At the PBEsol+DMFT level, V(001) (space group Pm-3n, #223) (4.1 Å thick film) shows a largest lasting moment of a d shell in the paramagnet of 0.922 μB, a largest instantaneous moment of a d shell of 2.198 μB and a mass enhancement of the quasiparticles of 1.594.